DFT results

We ran OFR2 on monoclinic Cd3 S1 Te2 in C2, #5 (on the lattice of Hg3STe2) and found that its DOS within ~0.2 eV of EF is 0.041 states/eV per atom.